Q: What does GGA-PBEsol give for W3C in Pnma?
A: The N(E) within ~0.4 eV of EF is 0.435 states/eV per atom.

Task: estimate the SevenNet-0 (machine-learned potential) result for Au1 F6 Rb1 in R-3, no. 148 (+1% equibiaxial strain in (0001), other strain components zero).
Answer: strain energy 0.323 meV per atom and mean biaxial stress (tension positive) 0.274 GPa